First-principles data

Q: What does r²SCAN give for Mg migration by the vacancy mechanism in HfC in Fm-3m (on Hf's site, paired with a vacancy of Hf)?
A: The Bader charge of Mg (in the lowest state) is 1.67 e, the magnetic moment of Mg (in the lowest state) is 0.04 μB, the relaxation volume (in the lowest state) is 2.0 Å³ and the shortest Mg-C distance (in the lowest state) is 2.26 Å.